First-principles data

* gas-phase negative ion formation via e⁻ + PO$_2$Cl → PO$_2$ + Cl⁻: B2GP-PLYP-D3(BJ)//ωB97X-D3(BJ) (remark: not checked against measurements) thermochemical threshold energy at 0 K -0.14 eV
* gas-phase ion-pair formation e⁻ + BH2(NEtMe) → BH(NEtMe)⁺ + H⁻ + e⁻: B2GP-PLYP-D3(BJ)//ωB97X-D3(BJ) (remark: not checked against measurements) thermochemical threshold energy at 0 K 10.10 eV
* gas-phase dissociative electron attachment e⁻ + AsCl2(NEtMe) → AsCl2 + NEtMe⁻: ωB97M-V//ωB97X-D3(BJ) (remark: not checked against measurements) thermochemical threshold energy at 0 K 1.96 eV
* gas-phase negative ion formation via e⁻ + YI$_2$ → YI + I⁻: ωB97M-V//ωB97X-D3(BJ) (remark: not checked against measurements) thermochemical threshold energy at 0 K 0.51 eV
* Br⁻ + CoCl⁺ ion-pair channel of gas-phase CoClBr under electron impact: r2SCAN-D4//ωB97X-D3(BJ) (remark: not checked against measurements) thermochemical threshold energy at 0 K 9.17 eV
* gas-phase dissociative ionization e⁻ + PH2(SMe) → PH2 + SMe⁺ + 2 e⁻: r2SCAN-D4//ωB97X-D3(BJ) (remark: not checked against measurements) thermochemical threshold energy at 0 K 11.66 eV
* SH⁺ + PCl$_2$ + 2e⁻ fragmentation channel of gas-phase PCl$_2$(SH) under electron impact: CCSD(T)//ωB97X-D3(BJ) (remark: not checked against measurements) thermochemical threshold energy at 0 K 12.95 eV
* the gas-phase ion-pair formation e⁻ + SnEt3 → SnEt2⁻ + C2H5⁺ + e⁻: ωB97M-V//ωB97X-D3(BJ) (remark: not checked against measurements) thermochemical threshold energy at 0 K 8.72 eV